## Mo(C6H6)(CO)2(ads) → Mo(CO)2(ads) + C6H6(ads) on Mo(110)
optB88-vdW//rev-vdW-DF2 results
remark: this method puts whole depositions too far uphill
ΔE$_{rxn}$ (species adsorbed separately): -0.03 eV

## OH-terminated amorphous HfO$_2$ (6.7 OH nm⁻²), reaction O-H* + HfCl4 → O-HfCl3* + HCl at a full inhibitor layer of acetic acid (bound by AcOH + OH* → C2H3O2* + H2O; 6.7 per nm²), less one molecule per cell,, simulation cell cross-section 1.19 nm²
rev-vdW-DF2//r2SCAN+rVV10 results
remark: not checked against measurements; one patch of a glass that a learned potential made
reaction energy from the separated reactants to the separated products: -0.77 eV

## OH-terminated amorphous TiO$_2$ (4.1 OH nm⁻²), reaction [C6H6N]* + TiCl4 → Cl* + [C6H6N]TiCl3 at a full inhibitor layer of aniline (bound by aniline + OH* → C6H6N* + H2O; 2.7 per nm²), simulation cell cross-section 1.46 nm²
r2SCAN+rVV10 results
remark: not checked against measurements; one patch of a glass that a learned potential made
reaction energy from the separated reactants to the separated products: 0.13 eV

## the reaction Si3H8* → SiH3SiHSiH3* + H* on Si-terminated C49-TiSi2(021) (axes a < c < b)
r2SCAN+rVV10//rev-vdW-DF2 results
remark: not checked against measurements; an adsorbate has partly split
ΔE$_{rxn}$ (species adsorbed separately): -0.85 eV

## Si$_{0.5}$Ge$_{0.5}$(100)-(2×1) slab with one H adsorbed on each atom of the surface dimers, reaction Ge-H* + PH3 → Ge-PH2* + H2, simulation cell cross-section 1.22 nm²
r2SCAN+rVV10 results
remark: not checked against measurements; one random arrangement of the alloy
energy change of reaction from isolated reactants to adsorbed products: -0.34 eV
reaction energy from the separated reactants to the separated products: -0.32 eV
E$_{des}$ of the gaseous product: 0.03 eV

## reaction MoO2Cl2* + SiCl3* → MoO2Cl* + SiCl4* on Mo/Si-terminated tetragonal MoSi2(110)
optB88-vdW//rev-vdW-DF2 results
remark: this method puts whole depositions too far uphill
ΔE$_{rxn}$ (species adsorbed separately): 0.53 eV

## methylated a-SiO$_2$ (SiOCH model) with 2.8 Si-CH$_3$ and 1.4 OH per nm², reaction Ru(tmm)(CO)3 → Ru(tmm)(CO)2* + CO (Ru(tmm)(CO)3 = tricarbonyl(trimethylenemethane)ruthenium) at a full inhibitor layer of bis(dimethylamino)dimethylsilane (bound by SiMe2(NMe2)2 + H* → SiC4H12N* + C2H7N; 0.7 per nm²), simulation cell cross-section 1.45 nm²
HSE06-D3(BJ)//r2SCAN+rVV10 results
remark: not checked against measurements; one patch of a glass that a learned potential made; the slab may have a lower form
reaction energy from the separated reactants to the separated products: 1.28 eV

## bond cleavage in Ta(CH$_3$O)(NH)* yielding Ta(CH$_3$O)N* + H* on ε-TaN(10-11) terminated by N atoms
optB88-vdW//rev-vdW-DF2 results
remark: this method puts whole depositions too far uphill
ΔE$_{rxn}$ (species adsorbed separately): -0.69 eV

## CH$_2$NH(ads) → CHNH(ads) + H(ads) on CoAl(110) with mixed Al/Co termination
r2SCAN+rVV10//rev-vdW-DF2 results
remark: not checked against measurements; the slab's lower magnetic state isn't used
ΔE$_{rxn}$ (species adsorbed separately): -0.50 eV

## Si$_3$N$_4$ (amorphous, surface F: 4.3 nm⁻², surface NH: 4.3 nm⁻²), etch step (*N)SiF3 + FNO(g) → *N(NO) + SiF4(g) (FNO breaking the last Si-N back bond; once the site has reacted with 2 HF), Si site with initial Si-F bond lengths of 1.57, 1.58 and 1.58 Å and Si-N of 1.67 Å, cleavage of the 1.67 Å bond, 1.16 nm² surface cell
r2SCAN+rVV10 results
remark: not checked against measurements; its edge-sharing tetrahedra may be unusually reactive; one patch of a glass that a learned potential made; one site of one small amorphous model; the surface is metastable, as it has a lower form
reaction energy from separated reactants to separated products: -0.79 eV
E(adsorbed products) − E(separated reactants): -1.24 eV
desorption energy E$_{des}$ of the volatile product: 0.45 eV

## hydroxylated monoclinic ZrO2(-111), with 4.5 bridging OH per nm², etch step HCl(g) → Cl (on 1 Zr) + H (on 1 O) (HCl splitting its H-Cl bond, starting over Zr and O), supercell cross-section 1.33 nm²
rev-vdW-DF2//r2SCAN+rVV10 results
remark: not checked against measurements
reaction energy ΔE$_r$ (product relative to isolated reactants): -1.37 eV

## bare In$_{0.5}$Ga$_{0.5}$P(110), reaction Ga(CH3)3(g) → Ga(CH3)2* + CH3* (dissociative adsorption; Ga(CH3)2 goes to the P atom and CH3 to the Ga atom) at two bonded surface atoms (bare Ga and bare P), periodic surface cell, 1.36 nm²
rev-vdW-DF2//r2SCAN+rVV10 results
remark: not checked against measurements; one random arrangement of the alloy
ΔE$_{rxn}$ from the separated reactants to the product: -1.26 eV

## the reaction NH2NH* → NHNH* + H* on Hf/N-terminated HfN(100)
rev-vdW-DF2 results
remark: not checked against measurements; the program warned about an electronic state
ΔE$_{rxn}$ (species adsorbed separately): -0.29 eV

## RhCl3* + Al* → AlCl* + RhCl2* on RhAl(110) (mixed Al/Rh termination)
RPBE//rev-vdW-DF2 results
remark: this method puts whole depositions too far uphill
ΔE$_{rxn}$ (species adsorbed separately): -2.14 eV

## acac_ad + H$_2$O_ad → Hacac_ad + OH_ad on the (0001) surface of Co, Hacac: acetylacetone (enol), acac: acetylacetonate
r2SCAN+rVV10//rev-vdW-DF2 results
remark: not checked against measurements
ΔE$_{rxn}$ (species adsorbed separately): 0.01 eV

## CH$_3$N* ⟶ CH$_2$N* + H* dissociation on the mixed Ru/Si-terminated (110) facet of RuSi (CsCl type)
optB88-vdW//rev-vdW-DF2 results
remark: not checked against measurements
ΔE$_{rxn}$ (species adsorbed separately): 0.31 eV